Simulation summary

* AlPS4 [I-4], (001)-plane biaxial strain: +1%: B1WC computed minimum direct band gap 3.772 eV
* ScAlPAs [R3m], (11-20) plane strained biaxially by +1%, remaining dimensions unchanged: B1WC computed minimum direct band gap 2.304 eV
* K2PbZrTe4 [P2/m]: TPSSh computed minimum direct band gap 0.889 eV
* Cs4Cu4Te3Se [Cm], -3% [100] uniaxial strain: evGW@r²SCAN computed minimum direct band gap 2.414 eV
* Cu3VSe3Te [R3m]: DFT (LDA) computed minimum direct band gap 1.040 eV
* Sr2Y2AgAuSe6 [Amm2]: MVS computed minimum direct band gap 2.105 eV
* Sr2SeTe [P4/mmm]: SG4 computed minimum direct band gap 1.679 eV
* Mg2SiGeP4 [I-4]: B1WC computed minimum direct band gap 2.089 eV
* Ca2BaTe3 [P-3m1], lattice parameters set to Ca2PbTe3 values: DD-r²SCANH computed minimum direct band gap 3.227 eV
* Sn2GeSiO8 [Cmmm]: TASK computed minimum direct band gap 3.133 eV
* Ti2GeO6 [P-31m]: TASK computed minimum direct band gap 2.918 eV
* Cd6Hg2Se5Te3 [P3m1]: r²SCAN0 computed minimum direct band gap 1.192 eV